Calculated properties

dissociative electron capture by gaseous TaF2(NH2) to give TaF(NH2)⁻ and atomic fluorine was studied in PBE0-D3(BJ)//ωB97X-D3(BJ) (remark: not checked against measurements; a ground state's spin is unsure), where its Eth (thermochemical, 0 K) equals 5.74 eV.

The reaction O-H* + Hf(NEtMe)4 → O-Hf(NEtMe)3* + HNEtMe (Hf(NEtMe)4 = tetrakis(ethylmethylamido)hafnium) on OH-covered Cu2O(100) (5.6 bridging OH per nm²), a model for native Cu oxide (in-plane cell area 1.43 nm², pressure of the gas 10 Pa) was studied in transition-state theory on rev-vdW-DF2//r²SCAN+rVV10 (remark: this method missed its lab check on sticking probabilities; an upper limit; no saddle was found), where its log10 of the reactive sticking coefficient at 250 °C equals 0.0.

Va_Hf in monoclinic HfO2 (net magnetization 1 μB (q = -1), 0 μB (q = -2), metastable geometry for q = -2) was studied in DD-r²SCAN + one-dimensional multiphonon theory with HSE06 coupling (remark: one charge is never the lowest (negative U); one vibration describes it poorly; depends on where the coupling is taken; such values missed their lab check badly, and real capture can be far faster), where its electron trapping cross-section at 300 K, direct multiphonon mechanism, trap charge -1 before capture equals 2.5e-23 cm².

Within r²SCAN on r²SCAN+rVV10 geometries, intact adsorbed SiH4 on clean NiAl(110) surface (1.08 nm⁻² coverage) (remark: partly dissociated, with a bond stretched by over 18%) is found to have a Φ_(surface+adsorbate) of 4.60 eV.

Within ωB97M-V/SMD//B3LYP-D4, the reaction of HCl with Hf(OH)3–OHf(OH)3 (model compound for HfO2) that cleaves the Hf–O linkage in aqueous solution (explicit solvation by 3 extra waters, 1 molar etchant in preassociated form, bond from metal to entering group formed first) (remark: this method missed its lab check; the metal has fewer neighbors than in many solids, so may react far more easily than its film; the metal may hold too few waters; ωB97M-V's barriers on metals are below measured ones; forms with a further bridge, which can be much lower, were left out) is found to have a gas-phase electronic contribution to ΔG‡ at 25 °C of 90.7 kJ/mol, a contribution of implicit solvation to the free energy of activation at 25 °C of -31.8 kJ/mol, a zero-point component ΔE_ZPE of the Gibbs activation energy at 25 °C of -3.0 kJ/mol, a thermal enthalpy correction to ΔG‡ (excluding ZPE) at 25 °C of -2.0 kJ/mol and a ΔG‡ − ΔH‡ at 25 °C (entropic term, −TΔS‡) of 3.2 kJ/mol.

Within LAK on r²SCAN geometries, an In atom (bonded to 5 O; 3.89 Å from the defect) at interstitial H (charge -1; as a hydroxyl; nearest metals In at 2.6 Å, In at 2.7 Å, In at 2.7 Å, Zn at 2.9 Å and Zn at 3.1 Å) in amorphous In-Zn-O with In:Zn = 1:1 (remark: such values missed their lab check, which had only other elements; a learned potential made the glass; metals trap two of the electrons, and in HSE06 such forms are almost never as stable as charge +1; includes a lasting rearrangement of the glass) is found to have a ¹¹⁵In quadrupolar coupling constant C_Q of -229 MHz.

CHC adlayer on Al-terminated Al3Ti(110) (1.4 nm² surface supercell) was studied in r²SCAN+rVV10//rev-vdW-DF2 (remark: not checked against measurements; the surface itself rearranges; may be far too high, as forms that rebuild the surface were set aside), where its adlayer formation energy per adsorbate at 8.6/nm², with gaseous CH4 and H2 as reference states equals 3.50 eV and its adlayer formation energy per adsorbate at 11.4/nm², with gaseous CH4 and H2 as reference states equals 3.67 eV.

The reaction [C4H7O]* + HfCl4 → Cl* + [C4H7O]HfCl3* at a full inhibitor layer of butanal (bound by butanal → C4H7O* + ½ H2; 5.9 per nm²), less one molecule per cell, on clean (110) facet of Mo (in-plane cell area 1.54 nm², pressure of the gas 10 Pa) was studied in transition-state theory on optB88-vdW//r²SCAN+rVV10 (remark: not checked against measurements; an inhibitor lifts off the surface, over an unknown barrier; an unconfirmed saddle; includes a rearrangement of the surface; the product can fall back, so it assumes a further step that takes 1 s; the top may be a constrained point on the way into the layer; with estimated vibrations), where its log10 of the net rate per site in s⁻¹ at 150 °C, ignoring competing reactions equals -8.3, its log10 of the net rate per site in s⁻¹ at 250 °C, ignoring competing reactions equals -9.2 and its log10 of the net rate per site in s⁻¹ at 350 °C, ignoring competing reactions equals -9.9.